{"compound": "low-density a-InGaZnO4 model with ρ = 4.75 g·cm⁻³", "system": "Ga atom (bonded to 5 O; 3.87 Å from the defect) at interstitial H (charge +1; as a hydroxyl; nearest metals Zn at 2.5 Å, In at 2.6 Å, Zn at 2.6 Å, In at 2.8 Å and In at 3.0 Å)", "method": "r2SCAN", "remark": "such values missed their lab check; a learned potential made the glass", "quadrupole coupling C_Q of ⁷¹Ga [MHz]": 6.9, "field-gradient asymmetry η": 0.75}